Relaxed structures from a DFT study of these cases:
- an O vacancy with added F near the interface of Al2O3 on cation-terminated In0.5Ga0.5As(001)
- an O vacancy near the interface of Al2O3 on cation-terminated In0.5Ga0.5As(001)

They can include metastable forms and reference structures, such as a clean host or a free molecule. Learned potentials proposed many of the starting structures, and made any amorphous part.

A periodic cell (Al58As48FGa28H2In28O97, charge +1), relaxed in HSE06:
262
Lattice="11.849 0 0 0 11.7451 0 0.4268 0.5867 31.418" pbc="T T T"
In 6.523 5.61 0.045
In 0.498 0.071 0.11
Ga 9.075 3.097 0.071
O 7.891 10.591 0.114
Ga 2.671 3.282 0.232
In 11.427 6.596 0.305
In 6.151 0.045 0.439
Ga 8.976 9.262 0.839
Ga 2.937 9.162 0.874
As 4.394 4.717 1.521
As 10.257 4.682 1.649
As 7.648 1.797 1.661
As 1.696 1.667 1.839
As 1.554 7.471 1.844
As 7.541 7.459 1.755
As 10.556 10.76 1.893
As 4.457 10.629 2.015
In 0.063 3.223 3.127
In 5.944 3.265 3.09
Ga 9.039 0.371 3.231
Ga 3.121 6.082 3.193
Ga 8.907 6.071 3.246
In 6.028 8.967 3.3
In 0.1 9.117 3.339
Ga 3.038 0.352 3.404
As 1.701 4.643 4.641
As 7.655 10.552 4.639
As 4.486 1.809 4.733
As 10.334 1.847 4.719
As 7.536 4.639 4.698
As 4.358 7.598 4.734
As 10.317 7.576 4.688
As 1.703 10.562 4.8
In 6.065 0.266 6.148
In 0.121 6.142 6.127
Ga 8.984 9.093 6.146
In 11.917 0.332 6.172
Ga 3.061 3.237 6.17
Ga 8.95 3.25 6.186
In 6.002 6.155 6.175
Ga 3.053 9.096 6.232
As 1.686 1.782 7.643
As 7.617 1.761 7.649
As 10.349 4.712 7.629
As 7.598 7.652 7.629
As 4.444 10.58 7.645
As 10.336 10.577 7.625
As 4.411 4.702 7.653
As 1.669 7.622 7.651
Ga 3.061 0.309 9.094
Ga 8.99 0.304 9.106
In 11.933 3.244 9.115
In 6.031 3.251 9.106
Ga 3.052 6.172 9.103
Ga 8.992 6.198 9.081
In 6.012 9.11 9.124
In 11.923 9.114 9.097
As 4.436 1.781 10.559
As 10.354 1.768 10.6
As 1.664 4.747 10.574
As 7.625 4.749 10.57
As 4.421 7.619 10.588
As 10.342 7.648 10.586
As 1.668 10.59 10.558
As 7.612 10.593 10.57
In 6.058 0.353 12.035
Ga 3.062 3.275 11.972
Ga 9 3.292 12.031
Ga 3.016 9.093 11.992
Ga 8.961 9.121 12.024
In 11.941 0.289 12.079
In 6.058 6.21 12.083
In 11.948 6.212 12.08
As 1.72 1.83 13.445
As 4.42 10.559 13.389
As 7.64 1.85 13.509
As 4.431 4.708 13.483
As 10.296 10.555 13.525
As 10.361 4.744 13.557
As 1.646 7.72 13.578
As 7.624 7.716 13.583
Ga 3.092 0.299 14.796
Ga 3.082 6.203 14.906
Ga 9.001 0.366 14.955
In 5.958 3.212 14.992
In 11.998 3.257 14.971
Ga 8.999 6.228 15.032
In 6.019 9.275 14.978
In 11.782 9.084 15.092
As 1.576 10.773 16.268
As 4.543 1.496 16.38
As 10.485 1.701 16.419
As 1.826 4.699 16.397
As 7.621 4.685 16.41
As 4.436 7.709 16.4
As 7.431 10.926 16.473
As 10.309 7.581 16.738
Ga 2.753 9.084 17.52
Ga 3.087 2.932 17.628
In 6.271 6.449 17.715
Ga 8.705 9.308 17.704
Ga 9.105 3.19 17.766
In 0.428 0.591 18.071
In 0.418 6.105 18.07
O 1.467 7.9 18.226
F 7.416 8.087 18.376
In 6.059 0.588 18.519
O 1.615 2.253 18.631
O 8.135 1.912 18.691
H 9.967 4.151 18.668
O 4.371 3.319 18.925
O 2.628 9.981 19.175
O 8.591 10.29 19.345
O 4.064 0.751 19.574
O 3.496 5.885 19.616
Al 1.176 8.741 19.734
O 0.727 4.797 19.775
Al 4.793 4.781 19.795
O 6.156 5.96 19.756
O 5.597 10.374 19.812
O 11.385 9.431 19.896
O 11.557 11.896 19.972
Al 1.213 3.132 20.088
Al 3.866 10.827 20.138
Al 10.158 10.749 20.19
Al 8.291 1.733 20.414
O 6.544 1.393 20.595
Al 4.376 2.229 20.566
O 11.904 7.21 20.558
Al 7.156 10.002 20.559
O 11.531 2.626 20.827
Al 3.174 6.789 21.006
O 2.36 8.303 21.009
O 9.469 0.588 21.147
O 2.728 3.124 21.131
O 5.374 3.735 21.104
Al 0.457 5.697 21.248
O 8.648 3.281 21.327
Al 6.269 6.811 21.337
O 7.206 8.343 21.315
Al 10.968 8.475 21.441
O 9.57 9.715 21.581
Al 11.448 0.951 21.663
O 3.149 10.672 21.838
Al 10.372 3.404 21.937
Al 6.944 3.789 21.931
O 4.618 6.917 22
O 7.29 11.112 21.969
O 4.438 1.181 22.115
O 2.103 5.73 22.05
O 10.981 5.034 22.237
O 1.308 1.042 22.339
Al 6.161 0.768 22.355
O 7.007 5.526 22.352
O 9.883 7.449 22.489
Al 2.196 9.265 22.51
Al 2.835 4.14 22.588
Al 8.481 8.565 22.64
O 0.377 9.087 22.562
Al 2.944 0.464 22.763
Al 9.073 11.284 22.786
O 6.76 2.443 23.019
O 10.963 11.448 22.976
O 10.979 2.321 23.21
O 4.184 4.716 23.549
Al 10.265 6.104 23.551
O 1.473 3.768 23.671
Al 3.832 6.558 23.75
O 2.938 8.108 23.667
Al 1.038 2.04 23.817
O 8.88 0.989 23.867
O 7.599 7.669 23.936
O 8.713 9.877 23.857
Al 11.862 10.248 23.872
Al 7.258 5.979 24.076
O 1.819 10.315 24.141
O 8.952 5.164 24.236
O 2.804 1.363 24.308
O 6.21 12.108 24.256
Al 7.378 1.654 24.442
O 11.754 6.4 24.48
O 5.284 6.721 24.744
Al 1.133 5.14 24.802
Al 10.275 1.616 24.887
O 6.762 4.672 25.146
Al 2.435 8.963 25.138
O 12.064 1.374 25.203
Al 4.984 4.693 25.213
O 2.68 5.842 25.208
Al 8.198 8.888 25.213
O 11.075 9.551 25.282
O 6.369 9.505 25.423
O 9.512 7.528 25.583
Al 8.529 4.08 25.688
O 10.249 3.32 25.776
Al 11.426 7.782 25.775
Al 6.08 11.208 25.788
Al 3.695 1.478 25.855
O 7.872 2.427 25.888
O 4.576 3.062 25.921
Al 5.42 8.111 25.907
O 1.286 8.27 26.248
O 3.76 8.694 26.246
O 1.019 4.298 26.346
O 9.748 12.2 26.265
O 4.579 11.811 26.447
Al 10.297 10.48 26.732
Al 0.734 1.017 26.824
O 8.618 9.651 26.773
O 4.522 5.358 26.911
Al 2.629 5.063 27.038
O 2.387 1.47 27.082
Al 11.401 3.63 27.113
O 11.156 6.534 27.088
Al 9.393 6.608 27.085
O 6.585 7.422 27.088
O 12.1 11.154 27.098
O 8.677 5.021 27.215
O 6.943 12.014 27.161
Al 8.448 1.252 27.331
Al 2.63 8.053 27.633
Al 4.849 3.654 27.711
O 11.543 2.023 27.863
O 1.935 6.41 27.991
Al 7.647 8.789 28.094
O 3.105 3.771 28.202
Al 5.59 6.316 28.156
O 10.86 9.396 28.216
Al 5.445 12.097 28.326
O 4.913 2.066 28.401
O 8.616 2.655 28.431
O 6.224 4.609 28.481
Al 12.128 6.159 28.483
O 8.881 7.417 28.501
O 4.177 7.526 28.457
O 6.089 9.658 28.476
Al 0.402 10.353 28.629
Al 3.084 1.916 28.728
Al 7.955 4.212 28.709
O 11.737 4.451 28.703
O 1.999 9.491 28.702
O 9.262 12.056 28.814
O 3.74 11.867 29.09
Al 10.666 1.279 29.253
Al 10.022 8.437 29.478
Al 5.213 8.534 29.465
O 8.483 9.485 29.537
O 11.469 7.154 29.706
O 6.212 7.091 29.762
Al 3.064 10.457 29.765
Al 8.095 11.146 29.775
O 11.8 11.684 29.754
O 6.538 12.017 29.807
O 1.714 2.071 29.887
Al 0.636 3.477 30.023
O 8.305 4.718 30.422
O 10.874 2.615 30.535
O 4.204 9.367 30.602
H 4.133 3.21 30.673
O 1.494 4.592 31.051
O 10.471 8.782 31.194
O 2.191 10.782 31.248

A periodic cell (Al58As48FGa28H2In28O97, charge +1), relaxed in HSE06:
262
Lattice="11.849 0 0 0 11.7451 0 0.4268 0.5867 31.418" pbc="T T T"
In 6.516 5.678 0.016
In 0.55 0.093 0.118
Ga 9.076 3.139 0.053
O 7.878 10.567 0.142
Ga 2.693 3.329 0.248
In 11.406 6.614 0.267
In 6.149 0.045 0.462
Ga 2.96 9.149 0.854
Ga 8.98 9.264 0.872
As 4.409 4.762 1.517
As 7.655 1.815 1.64
As 10.257 4.706 1.643
As 1.714 1.696 1.848
As 1.548 7.473 1.814
As 7.531 7.473 1.773
As 10.572 10.778 1.882
As 4.448 10.63 2.019
In 0.057 3.241 3.118
In 5.949 3.282 3.067
Ga 9.041 0.385 3.213
Ga 3.108 6.099 3.185
Ga 8.905 6.079 3.244
In 6.018 8.98 3.311
In 0.11 9.123 3.318
Ga 3.035 0.361 3.406
As 1.692 4.659 4.634
As 7.654 10.569 4.628
As 4.489 1.826 4.716
As 10.325 1.861 4.71
As 7.531 4.645 4.691
As 4.342 7.609 4.736
As 10.317 7.591 4.671
As 1.697 10.568 4.793
In 6.056 0.277 6.134
In 0.11 6.156 6.119
Ga 8.982 9.102 6.127
In 11.904 0.336 6.155
Ga 3.053 3.244 6.151
Ga 8.936 3.255 6.183
In 5.991 6.159 6.163
Ga 3.04 9.108 6.233
As 1.677 1.785 7.621
As 7.597 1.765 7.647
As 4.396 4.705 7.636
As 10.336 4.723 7.618
As 1.648 7.639 7.65
As 7.592 7.66 7.605
As 4.432 10.598 7.638
As 10.324 10.582 7.612
Ga 3.039 0.32 9.086
Ga 8.974 0.302 9.091
In 5.995 3.245 9.101
In 11.919 3.242 9.088
Ga 3.034 6.175 9.079
Ga 8.974 6.205 9.067
In 6.011 9.12 9.096
In 11.902 9.128 9.101
As 1.651 4.74 10.546
As 7.603 4.743 10.544
As 4.416 7.623 10.543
As 4.393 1.791 10.574
As 10.34 1.766 10.572
As 10.316 7.655 10.581
As 1.643 10.616 10.561
As 7.598 10.594 10.563
Ga 3.014 9.095 11.941
In 6.033 0.351 12.015
Ga 3.011 3.285 11.996
Ga 8.978 3.278 11.992
In 6.027 6.2 12.045
In 11.923 6.188 12.042
Ga 8.939 9.125 12.032
In 11.919 0.326 12.091
As 4.393 10.559 13.358
As 1.63 1.907 13.513
As 7.602 1.866 13.486
As 4.406 4.725 13.485
As 10.321 4.728 13.513
As 1.676 7.675 13.492
As 10.289 10.564 13.521
As 7.59 7.67 13.561
Ga 3.047 0.314 14.731
Ga 8.948 0.38 14.921
Ga 3.041 6.186 14.925
In 5.947 9.193 14.924
In 5.963 3.272 14.988
Ga 9.025 6.22 15.008
In 11.839 9.014 14.985
In 11.876 3.342 15.09
As 1.58 10.74 16.161
As 4.494 1.531 16.293
As 4.382 7.701 16.447
As 7.446 10.767 16.384
As 10.348 1.715 16.479
As 7.662 4.64 16.484
As 1.746 4.797 16.498
As 10.474 7.422 16.63
Ga 9.32 9.462 17.15
Ga 2.968 2.882 17.572
Ga 2.784 9.207 17.567
In 6.259 6.415 17.71
In 0.245 0.383 17.951
Ga 8.853 2.915 17.982
In 6.059 0.486 18.225
O 10.119 10.636 18.289
O 1.286 8.415 18.385
O 1.561 2.038 18.5
In 1.01 6.312 18.54
F 7.282 8.242 18.575
O 7.85 1.516 18.884
O 4.157 3.43 18.904
H 9.537 3.767 19.086
O 2.897 10.23 19.146
O 3.013 6.181 19.533
O 4.506 0.812 19.669
Al 4.252 4.946 19.735
O 5.759 5.899 19.668
O 0.73 4.455 19.804
Al 1.215 9.61 19.769
O 5.716 10.25 19.786
Al 1.201 2.794 20.043
Al 10.018 10.444 20.009
O 0.535 11.411 19.982
Al 7.016 9.16 20.051
Al 4.114 10.91 20.221
O 11.302 9.291 20.351
Al 4.438 2.393 20.601
O 12.067 6.829 20.583
Al 8.092 1.479 20.653
O 8.622 9.546 20.673
O 11.554 2.233 20.838
O 6.382 2.421 20.918
O 9.749 12.014 20.909
O 2.176 8.58 21
O 2.578 2.79 21.141
Al 2.823 6.958 21.091
O 4.511 4.173 21.29
Al 0.494 5.297 21.296
O 6.899 7.942 21.302
Al 5.947 6.47 21.351
Al 11.688 0.521 21.474
O 8.78 2.974 21.496
Al 11.369 8.085 21.565
O 3.337 10.723 21.899
O 7.485 12.057 21.886
Al 10.48 3.126 21.985
Al 7.135 3.632 22.001
O 4.355 6.853 21.963
O 2.074 5.633 22.081
O 4.445 1.333 22.207
O 10.919 4.84 22.218
O 6.911 5.357 22.336
O 9.904 7.441 22.339
Al 8.359 8.45 22.324
Al 3.065 4.061 22.444
O 1.317 0.836 22.482
Al 6.11 1.16 22.634
Al 2.278 9.362 22.59
Al 9.091 11.493 22.733
Al 3.012 0.496 22.83
O 0.455 8.887 22.82
O 10.963 11.277 22.864
O 11.094 2.35 23.398
O 6.764 2.676 23.409
O 8.667 9.877 23.411
Al 10.231 6.034 23.465
O 1.613 3.714 23.607
O 4.183 4.697 23.726
O 3 8.139 23.656
Al 1.058 2.023 23.831
Al 3.812 6.519 23.811
O 7.695 7.655 23.803
Al 11.897 10.227 23.91
O 9.001 1.042 23.973
Al 7.181 6.006 24.058
O 8.908 5.165 24.196
O 1.867 10.35 24.162
O 2.874 1.33 24.385
O 11.738 6.335 24.382
O 6.287 12.169 24.355
Al 7.501 1.665 24.626
O 5.374 6.827 24.611
Al 1.189 5.097 24.698
Al 10.38 1.705 25.006
Al 8.299 8.938 24.984
Al 2.465 8.955 25.13
Al 5.064 4.541 25.245
O 2.625 5.961 25.202
O 12.146 1.372 25.28
O 6.802 4.767 25.259
O 6.439 9.546 25.307
O 11.033 9.59 25.28
O 9.553 7.549 25.482
Al 8.552 4.152 25.71
Al 11.451 7.764 25.678
O 10.288 3.393 25.834
Al 5.469 8.162 25.809
Al 3.743 1.438 25.922
Al 6.152 11.204 25.863
O 7.94 2.5 26.033
O 4.686 2.974 26.004
O 1.28 8.306 26.212
O 3.799 8.702 26.223
O 1.076 4.303 26.294
O 9.796 0.523 26.357
O 4.643 11.785 26.53
O 8.637 9.702 26.606
Al 10.323 10.522 26.735
O 4.534 5.352 26.846
Al 0.798 1.028 26.892
Al 2.643 5.099 27.003
O 11.175 6.567 27.031
Al 9.412 6.666 27.014
O 6.581 7.473 27.032
Al 11.481 3.67 27.121
O 12.148 11.162 27.104
O 2.448 1.468 27.152
O 8.708 5.085 27.233
O 7.01 12.059 27.207
Al 8.496 1.326 27.437
Al 2.656 8.073 27.614
Al 4.872 3.665 27.756
O 11.603 2.066 27.9
O 1.948 6.445 27.966
Al 7.649 8.863 27.966
Al 5.605 6.356 28.097
O 3.128 3.81 28.202
O 10.841 9.473 28.227
Al 12.136 6.219 28.442
O 4.191 7.535 28.44
O 8.887 7.503 28.402
O 6.06 9.717 28.36
Al 5.462 12.101 28.359
O 4.948 2.091 28.488
O 8.654 2.725 28.542
O 6.237 4.662 28.477
Al 0.42 10.373 28.638
Al 7.977 4.289 28.72
O 11.798 4.505 28.695
O 2.016 9.501 28.693
Al 3.125 1.948 28.785
O 9.294 12.129 28.902
O 3.756 11.893 29.139
Al 10.72 1.333 29.292
Al 9.986 8.486 29.442
Al 5.242 8.579 29.401
O 8.448 9.543 29.443
O 6.253 7.15 29.711
O 11.457 7.205 29.664
Al 3.078 10.466 29.763
Al 8.118 11.185 29.804
O 11.851 11.722 29.759
O 6.547 12.011 29.837
O 1.746 2.121 29.926
Al 0.672 3.536 30.036
O 8.316 4.806 30.434
O 10.916 2.678 30.554
O 4.242 9.383 30.576
H 4.147 3.246 30.688
O 1.519 4.648 31.075
O 10.414 8.785 31.171
O 2.198 10.768 31.247

A periodic cell (Al58As48FGa28H2In28O97, net moment 1 μB), relaxed in HSE06:
262
Lattice="11.849 0 0 0 11.7451 0 0.4268 0.5867 31.418" pbc="T T T"
In 6.517 5.655 0.023
In 0.53 0.087 0.113
Ga 9.076 3.13 0.062
O 7.882 10.571 0.136
Ga 2.68 3.32 0.246
In 11.414 6.599 0.276
In 6.147 0.038 0.463
Ga 2.946 9.145 0.857
Ga 8.976 9.257 0.861
As 4.402 4.746 1.515
As 7.649 1.807 1.642
As 10.253 4.696 1.647
As 1.701 1.685 1.841
As 1.545 7.464 1.819
As 7.529 7.464 1.765
As 10.563 10.767 1.881
As 4.442 10.621 2.016
In 0.047 3.224 3.125
In 5.938 3.267 3.073
Ga 9.032 0.37 3.215
Ga 3.104 6.085 3.187
Ga 8.895 6.069 3.246
In 6.01 8.964 3.308
In 0.097 9.111 3.321
Ga 3.024 0.349 3.403
As 1.686 4.644 4.629
As 7.644 10.554 4.623
As 4.478 1.808 4.714
As 10.315 1.843 4.709
As 7.521 4.631 4.687
As 4.335 7.593 4.731
As 10.308 7.575 4.67
As 1.687 10.555 4.789
In 6.044 0.257 6.136
In 0.1 6.136 6.12
Ga 8.967 9.085 6.129
In 11.89 0.317 6.16
Ga 3.042 3.227 6.153
Ga 8.924 3.235 6.184
In 5.977 6.138 6.166
Ga 3.028 9.09 6.231
As 7.585 1.745 7.643
As 1.663 1.768 7.614
As 4.385 4.684 7.635
As 10.326 4.7 7.609
As 1.638 7.619 7.643
As 7.577 7.641 7.596
As 4.421 10.574 7.63
As 10.309 10.562 7.609
Ga 3.024 0.297 9.081
Ga 8.954 0.276 9.098
In 5.984 3.221 9.106
In 11.905 3.22 9.092
Ga 3.021 6.154 9.085
Ga 8.962 6.184 9.06
In 5.991 9.091 9.099
In 11.886 9.103 9.102
As 1.634 4.72 10.542
As 7.593 4.727 10.529
As 4.398 7.599 10.547
As 1.631 10.59 10.545
As 10.325 1.742 10.564
As 4.378 1.761 10.561
As 10.3 7.627 10.568
As 7.581 10.556 10.558
In 6.002 0.304 12.013
Ga 3 3.26 11.99
Ga 8.965 3.263 11.989
In 6.027 6.183 12.049
In 11.908 6.172 12.048
Ga 2.99 9.072 11.952
Ga 8.918 9.08 12.04
In 11.898 0.286 12.081
As 7.58 1.832 13.438
As 4.37 10.52 13.373
As 1.616 1.865 13.486
As 4.399 4.699 13.459
As 10.301 4.719 13.507
As 1.639 7.67 13.499
As 10.275 10.525 13.503
As 7.584 7.634 13.576
Ga 3 12.012 14.743
Ga 8.921 0.348 14.88
Ga 3.072 6.206 14.902
In 5.939 3.218 14.962
In 11.772 8.972 15.027
In 5.931 9.146 14.953
In 11.853 3.297 15.052
Ga 8.987 6.155 15.073
As 1.502 10.738 16.199
As 4.474 1.483 16.278
As 7.438 10.775 16.348
As 10.318 1.689 16.426
As 1.806 4.7 16.401
As 7.607 4.531 16.473
As 4.433 7.617 16.474
As 10.411 7.424 16.676
Ga 9.209 9.447 17.335
Ga 2.828 9.171 17.432
Ga 2.999 2.842 17.586
In 6.601 6.597 17.773
Ga 8.827 2.885 17.939
In 12.001 0.422 17.978
In 6.066 0.492 18.209
O 1.435 8.181 18.271
O 10.061 10.675 18.371
O 1.56 2.05 18.52
In 1.151 6.128 18.458
F 7.823 8.812 18.764
O 7.82 1.532 18.905
O 4.218 3.39 18.914
H 9.576 3.707 19.03
O 2.844 10.142 19.138
O 3.154 6.08 19.533
O 4.42 0.776 19.613
Al 4.451 4.907 19.728
O 5.915 5.911 19.731
Al 1.375 9.199 19.696
O 0.776 4.512 19.789
O 5.757 10.306 19.876
Al 1.188 2.835 20.041
O 11.915 11.722 20.038
Al 10.332 10.704 20.094
Al 7.24 9.493 20.248
Al 4.086 10.882 20.198
O 11.518 9.321 20.259
Al 4.395 2.339 20.568
O 12.072 6.853 20.571
Al 8.062 1.529 20.694
O 6.32 2.348 20.912
O 11.523 2.481 20.878
O 9.657 0.545 21.036
O 2.308 8.438 21.012
O 8.868 9.813 20.985
O 2.586 2.838 21.12
Al 2.975 6.846 21.08
O 4.617 4.112 21.317
Al 0.504 5.333 21.297
Al 6.083 6.623 21.35
O 7.053 8.1 21.315
O 8.649 3.105 21.522
Al 11.373 8.125 21.509
Al 11.529 0.806 21.623
O 3.267 10.696 21.861
O 7.387 12.019 21.878
Al 10.36 3.248 21.994
Al 6.921 3.692 21.957
O 4.467 6.865 21.996
O 2.123 5.616 22.069
O 4.369 1.281 22.185
O 10.928 4.916 22.261
Al 3.1 4.053 22.435
O 6.919 5.432 22.364
O 9.951 7.513 22.383
Al 8.452 8.542 22.436
O 1.282 0.899 22.48
Al 6.038 1.158 22.604
Al 2.285 9.312 22.563
Al 9.017 11.477 22.685
Al 2.947 0.446 22.838
O 0.483 8.906 22.764
O 10.913 11.263 22.832
O 11.046 2.292 23.308
O 6.642 2.704 23.386
Al 10.253 6.101 23.502
O 1.613 3.737 23.616
O 8.648 9.935 23.568
O 4.194 4.706 23.733
O 3.017 8.139 23.677
Al 1.066 2.058 23.836
Al 3.85 6.53 23.828
O 7.714 7.682 23.847
O 8.938 1.065 23.937
Al 11.889 10.234 23.858
Al 7.203 6.029 24.076
O 1.873 10.363 24.131
O 8.936 5.215 24.231
O 2.853 1.324 24.39
O 11.768 6.377 24.412
O 6.232 12.198 24.358
Al 7.447 1.71 24.578
Al 1.204 5.122 24.706
O 5.39 6.841 24.653
Al 10.336 1.688 24.959
Al 2.476 8.986 25.129
Al 8.279 8.96 25.056
Al 5.082 4.534 25.246
O 2.647 5.964 25.222
O 12.116 1.405 25.259
O 6.817 4.769 25.259
O 11.069 9.601 25.266
O 6.433 9.563 25.356
O 9.571 7.576 25.516
Al 8.564 4.158 25.702
Al 11.469 7.789 25.702
O 10.29 3.388 25.795
Al 5.471 8.176 25.846
Al 3.735 1.439 25.917
Al 6.137 11.233 25.856
O 7.934 2.502 26.004
O 4.686 2.971 26.005
O 1.302 8.325 26.223
O 3.803 8.733 26.235
O 9.788 0.515 26.325
O 1.074 4.314 26.294
O 4.628 11.788 26.546
O 8.648 9.705 26.662
Al 10.333 10.523 26.724
Al 0.782 1.044 26.868
O 4.551 5.345 26.853
Al 2.652 5.106 27.001
O 11.192 6.577 27.044
Al 9.43 6.667 27.029
O 2.435 1.476 27.145
Al 11.47 3.674 27.101
O 6.599 7.475 27.053
O 12.143 11.177 27.097
O 8.732 5.079 27.236
O 6.995 12.068 27.208
Al 8.492 1.318 27.403
Al 2.659 8.082 27.61
Al 4.874 3.666 27.757
O 11.588 2.071 27.884
O 1.959 6.449 27.971
Al 7.662 8.852 28.004
Al 5.617 6.348 28.102
O 3.128 3.813 28.198
O 10.862 9.461 28.22
Al 12.15 6.212 28.45
O 4.201 7.536 28.429
O 8.901 7.489 28.428
O 6.082 9.705 28.405
Al 5.458 12.112 28.363
O 4.941 2.097 28.495
O 8.675 2.714 28.516
O 6.253 4.651 28.474
Al 0.425 10.385 28.631
Al 7.993 4.276 28.714
O 11.792 4.501 28.686
O 2.019 9.511 28.691
Al 3.115 1.952 28.779
O 9.288 12.115 28.875
O 3.753 11.898 29.145
Al 10.699 1.339 29.272
Al 10.012 8.481 29.449
Al 5.24 8.565 29.417
O 8.473 9.534 29.472
O 6.244 7.13 29.725
O 11.473 7.197 29.674
Al 3.078 10.468 29.766
Al 8.116 11.181 29.796
O 11.836 11.729 29.75
O 6.548 12.016 29.836
O 1.736 2.12 29.917
Al 0.661 3.531 30.028
O 8.319 4.786 30.431
O 10.905 2.673 30.547
O 4.23 9.373 30.58
H 4.131 3.239 30.682
O 1.509 4.644 31.066
O 10.434 8.78 31.179
O 2.189 10.767 31.246
